DFT results

Crystal, Symmetry, Theory, Remark, Net magnetic moment [μB/atom]
K₂FeInO₄, #82, r2SCAN+rVV10, -, 0.0
CaCoRh₂B₂, #65, r2SCAN meta-GGA, -, 0.0
K₄(CO₃)(O₂), #4, DFT (PBEsol), -, 0.0
GaAlP₂, #160, r2SCANh, -, 0.0
tetragonal CsAgCl₂, -, DFT (PBEsol), -, 0.0
MgSiTe3, C2/m, r2SCAN+rVV10, -, 0.0
LiSr2F4, P-3m1, r2SCAN meta-GGA, -, 0.0
zircon-type dysprosium chromate(V), -, DFT (PBE), 4f moments left out, 0.2
PdSnF₈, #5, r2SCAN meta-GGA, -, 0.0
chromium(III) tantalate, #65, DFT (PBE), -, 0.0
CsKSe, #129, HSE06 hybrid DFT, -, 0.0
cubic caesium silver antimony bromide, -, r2SCAN+rVV10, -, 0.0
Swarts reagent, #160, r2SCAN+D3, -, 0.0
Rb₂VBr₄F₂, #139, r2SCAN+U+rVV10, -, 0.0
Li₂ZnSi, #216, DFT (PBE), -, 0.0
Rb₂AgAs₇, #146, HSEsol, -, 0.0